Calculated properties

amorphous InGaZnO4, O atom (bonded to 1 In, 1 Ga and 1 Zn; 3.68 Å from the defect) at an O vacancy (charge 0; the missing O was bonded to 1 Ga and 3 Zn; nearest metals Ga at 1.5 Å, Zn at 1.5 Å, Zn at 2.6 Å, Zn at 2.7 Å and Ga at 3.6 Å)
functional: r²SCAN
remark: not checked against measurements; a learned potential made the glass; with the core hole its sign may differ
initial-state O 1s core-level shift (CLS) from the mean O binding energy in the defect-free film: 0.09 eV
ΔE_B(O 1s, initial state) with respect to the same site in the defect-free cell: 0.10 eV

amorphous In-Ga-Zn-O (In:Ga:Zn = 3:1:2), O atom (bonded to 1 In and 2 Ga; 3.15 Å from the defect) at an O vacancy (charge +2; the missing O was bonded to 2 In, 1 Ga and 1 Zn; nearest metals In at 2.1 Å, In at 2.3 Å, Ga at 2.4 Å, Zn at 2.9 Å and Ga at 3.3 Å)
functional: r²SCAN
remark: not checked against measurements; a learned potential made the glass; includes a lasting rearrangement of the glass; without the cell's charged background, about 0.2 eV higher per unit of positive charge; with the core hole its sign may differ
initial-state O 1s core-level shift (CLS) from the mean O binding energy in the defect-free film: 0.12 eV
ΔE_B(O 1s, initial state) with respect to the same site in the defect-free cell: 0.07 eV

amorphous In-Ga-Zn-O (In:Ga:Zn = 2:1:3), O atom (bonded to 1 In, 1 Ga and 2 Zn; 3.70 Å from the defect) at an O vacancy holding two H (charge +2; as one H on metal and a hydroxyl; the missing O was bonded to 1 In and 3 Zn; nearest metals Zn at 1.7 Å, Zn at 2.2 Å, Zn at 2.2 Å, In at 2.5 Å and Zn at 3.0 Å)
functional: r²SCAN
remark: not checked against measurements; a learned potential made the glass; without the cell's charged background, about 0.2 eV higher per unit of positive charge; with the core hole its sign may differ
initial-state O 1s core-level shift (CLS) from the mean O binding energy in the defect-free film: 0.52 eV
ΔE_B(O 1s, initial state) with respect to the same site in the defect-free cell: -0.14 eV

amorphous In-Ga-Zn oxide (In:Ga:Zn = 3:1:1), O atom (bonded to 2 In and 2 Zn; 3.07 Å from the defect) at interstitial H (charge +1; as a hydroxyl; nearest metals In at 2.5 Å, Zn at 2.6 Å, In at 2.8 Å, In at 2.8 Å and Zn at 2.8 Å)
functional: r²SCAN
remark: not checked against measurements; a learned potential made the glass; includes a lasting rearrangement of the glass; without the cell's charged background, about 0.2 eV higher per unit of positive charge; with the core hole its sign may differ
initial-state O 1s core-level shift (CLS) from the mean O binding energy in the defect-free film: 0.03 eV
ΔE_B(O 1s, initial state) with respect to the same site in the defect-free cell: -0.28 eV

amorphous In-Ga-Zn-O (In:Ga:Zn = 2:1:1), O atom (neighbours Ga at 1.83 Å (which has 4 O), Zn at 2.04 Å (4 O), In at 2.13 Å (5 O), Zn at 2.32 Å (4 O); 2.01 Å from the defect) at an O vacancy (charge +2; the missing O was bonded to 1 In, 1 Ga and 2 Zn; nearest metals Zn at 1.9 Å, In at 2.4 Å, Zn at 2.8 Å, Ga at 2.8 Å and Ga at 3.6 Å)
functional: r²SCAN
remark: not checked against measurements; a learned potential made the glass; includes a lasting rearrangement of the glass; without the cell's charged background, about 0.2 eV higher per unit of positive charge; with the core hole its sign may differ
initial-state O 1s core-level shift (CLS) from the mean O binding energy in the defect-free film: 0.79 eV
ΔE_B(O 1s, initial state) with respect to the same site in the defect-free cell: 1.07 eV

amorphous In-Ga-Zn oxide (In:Ga:Zn = 4:2:3), O atom (bonded to 2 Ga and 2 Zn; to 1 In, 2 Ga and 1 Zn without the defect; 2.23 Å from the defect) at interstitial H (charge -1; as a hydroxyl; nearest metals Ga at 2.3 Å, Zn at 2.5 Å, Zn at 2.5 Å, Zn at 2.5 Å and Ga at 2.6 Å)
functional: r²SCAN
remark: not checked against measurements; a learned potential made the glass; it may ionize in a larger cell; metals trap two of the electrons, and in HSE06 such forms are almost never as stable as charge +1; without the cell's charged background, about 0.2 eV higher per unit of positive charge; with the core hole its sign may differ
initial-state O 1s core-level shift (CLS) from the mean O binding energy in the defect-free film: -0.21 eV
ΔE_B(O 1s, initial state) with respect to the same site in the defect-free cell: -0.28 eV

amorphous In-Ga-Zn-O (In:Ga:Zn = 2:1:2), O atom (bonded to 2 Ga and 1 Zn; 3.62 Å from the defect) at interstitial H (charge -1; as a hydroxyl; nearest metals Zn at 2.3 Å, Ga at 2.5 Å, Ga at 2.5 Å, Zn at 2.6 Å and Zn at 2.8 Å)
functional: r²SCAN
remark: not checked against measurements; a learned potential made the glass; metals trap two of the electrons, and in HSE06 such forms are almost never as stable as charge +1; without the cell's charged background, about 0.2 eV higher per unit of positive charge; with the core hole its sign may differ
initial-state O 1s core-level shift (CLS) from the mean O binding energy in the defect-free film: 0.02 eV
ΔE_B(O 1s, initial state) with respect to the same site in the defect-free cell: -0.22 eV

amorphous In-Ga-Zn-O (In:Ga:Zn = 2:2:1), O atom (neighbours Ga at 1.85 Å (which has 4 O), Ga at 1.85 Å (4 O), In at 2.15 Å (5 O)), undefected host, quenched structure no. 4
functional: r²SCAN
remark: not checked against measurements; a learned potential made the glass
initial-state O 1s core-level shift (CLS) from the mean O binding energy in the defect-free film: 0.15 eV

amorphous indium-gallium oxide (1:1 In:Ga), O atom (bonded to 1 In and 2 Ga; 2.70 Å from the defect) at an O vacancy holding two H (charge +2; as one H on metal and a hydroxyl; the missing O was bonded to 2 In and 1 Ga; nearest metals Ga at 1.9 Å, In at 2.3 Å, In at 2.3 Å, Ga at 3.6 Å and In at 3.7 Å)
functional: r²SCAN
remark: not checked against measurements; a learned potential made the glass; without the cell's charged background, about 0.2 eV higher per unit of positive charge; with the core hole its sign may differ
initial-state O 1s core-level shift (CLS) from the mean O binding energy in the defect-free film: 0.81 eV
ΔE_B(O 1s, initial state) with respect to the same site in the defect-free cell: 0.56 eV

amorphous In-Ga-Zn oxide (In:Ga:Zn = 1:3:2), O atom (bonded to 1 In and 3 Zn; to 1 In and 2 Ga without the defect; 3.92 Å from the defect) at interstitial H (charge -1; as a hydroxyl; nearest metals Zn at 2.3 Å, Ga at 2.4 Å, Ga at 2.4 Å, In at 2.8 Å and In at 3.2 Å)
functional: r²SCAN
remark: not checked against measurements; a learned potential made the glass; metals trap two of the electrons, and in HSE06 such forms are almost never as stable as charge +1; includes a lasting rearrangement of the glass; without the cell's charged background, about 0.2 eV higher per unit of positive charge; with the core hole its sign may differ
initial-state O 1s core-level shift (CLS) from the mean O binding energy in the defect-free film: 0.27 eV
ΔE_B(O 1s, initial state) with respect to the same site in the defect-free cell: 0.26 eV

amorphous indium-gallium oxide (3:1 In:Ga), O atom (bonded to 2 In and 1 Ga; 3.73 Å from the defect) at interstitial H (charge -1; as a hydroxyl; nearest metals In at 2.6 Å, Ga at 2.8 Å, Ga at 2.8 Å, In at 2.9 Å and Ga at 3.0 Å)
functional: r²SCAN
remark: not checked against measurements; a learned potential made the glass; it may ionize in a larger cell; metals trap two of the electrons, and in HSE06 such forms are almost never as stable as charge +1; without the cell's charged background, about 0.2 eV higher per unit of positive charge; with the core hole its sign may differ
initial-state O 1s core-level shift (CLS) from the mean O binding energy in the defect-free film: -0.36 eV
ΔE_B(O 1s, initial state) with respect to the same site in the defect-free cell: -0.14 eV

amorphous Ga-Zn oxide (Ga:Zn = 5:1), O atom (bonded to 3 Ga; 2.89 Å from the defect) at interstitial H (charge -1; as H on metal; nearest metals Ga at 1.6 Å, Ga at 2.1 Å, Ga at 3.0 Å, Ga at 3.1 Å and Zn at 3.3 Å)
functional: r²SCAN
remark: not checked against measurements; a learned potential made the glass; usually not the lowest form at this charge; includes a lasting rearrangement of the glass; without the cell's charged background, about 0.2 eV higher per unit of positive charge; with the core hole its sign may differ
initial-state O 1s core-level shift (CLS) from the mean O binding energy in the defect-free film: 0.38 eV
ΔE_B(O 1s, initial state) with respect to the same site in the defect-free cell: -0.04 eV

amorphous Ga2O3, O atom (bonded to 3 Ga; 2.59 Å from the defect) at an O vacancy holding two H (charge 0; as two H on metals; the missing O was bonded to 4 Ga; nearest metals Ga at 1.8 Å, Ga at 2.1 Å, Ga at 2.2 Å, Ga at 2.3 Å and Ga at 3.2 Å)
functional: r²SCAN
remark: not checked against measurements; a learned potential made the glass; with the core hole its sign may differ
initial-state O 1s core-level shift (CLS) from the mean O binding energy in the defect-free film: -0.04 eV
ΔE_B(O 1s, initial state) with respect to the same site in the defect-free cell: 0.03 eV

amorphous In-Zn oxide (In:Zn = 1:1), O atom (bonded to 2 In and 1 Zn; 2.74 Å from the defect) at an O vacancy holding two H (charge 0; as two H on metals; the missing O was bonded to 4 In; nearest metals In at 2.1 Å, In at 2.1 Å, In at 2.3 Å, In at 2.5 Å and In at 3.5 Å)
functional: r²SCAN
remark: not checked against measurements; a learned potential made the glass; includes a lasting rearrangement of the glass; with the core hole its sign may differ
initial-state O 1s core-level shift (CLS) from the mean O binding energy in the defect-free film: -0.23 eV
ΔE_B(O 1s, initial state) with respect to the same site in the defect-free cell: 0.13 eV

amorphous In-Ga-Zn-O (In:Ga:Zn = 1:1:4), O atom (bonded to 1 In, 1 Ga and 1 Zn; 3.09 Å from the defect) at an O vacancy (charge 0; the missing O was bonded to 1 Ga and 2 Zn; nearest metals Zn at 1.5 Å, Ga at 1.6 Å, Zn at 1.8 Å, Zn at 3.4 Å and In at 3.6 Å)
functional: r²SCAN
remark: not checked against measurements; a learned potential made the glass; with the core hole its sign may differ
initial-state O 1s core-level shift (CLS) from the mean O binding energy in the defect-free film: -0.48 eV
ΔE_B(O 1s, initial state) with respect to the same site in the defect-free cell: -0.10 eV

amorphous gallium-zinc oxide (1:2 Ga:Zn), O atom (neighbours Ga at 1.82 Å (which has 4 O), Zn at 2.00 Å (4 O), Zn at 2.09 Å (5 O), Ga at 2.14 Å (5 O); 3.15 Å from the defect) at an O vacancy holding two H (charge 0; as two H on metals; the missing O was bonded to 2 Ga and 1 Zn; nearest metals Ga at 1.8 Å, Zn at 2.0 Å, Zn at 2.5 Å, Zn at 2.6 Å and Zn at 3.5 Å)
functional: r²SCAN
remark: not checked against measurements; a learned potential made the glass; includes a lasting rearrangement of the glass; with the core hole its sign may differ
initial-state O 1s core-level shift (CLS) from the mean O binding energy in the defect-free film: 0.01 eV
ΔE_B(O 1s, initial state) with respect to the same site in the defect-free cell: -0.63 eV

amorphous In-Ga-Zn-O (In:Ga:Zn = 5:1:6), O atom (bonded to 2 In and 2 Zn; 3.50 Å from the defect) at an O vacancy (charge +2; the missing O was bonded to 1 In and 3 Zn; nearest metals Zn at 1.8 Å, Zn at 2.4 Å, Zn at 2.5 Å, Zn at 2.9 Å and In at 3.2 Å)
functional: r²SCAN
remark: not checked against measurements; a learned potential made the glass; without the cell's charged background, about 0.2 eV higher per unit of positive charge; with the core hole its sign may differ
initial-state O 1s core-level shift (CLS) from the mean O binding energy in the defect-free film: -0.28 eV
ΔE_B(O 1s, initial state) with respect to the same site in the defect-free cell: -0.14 eV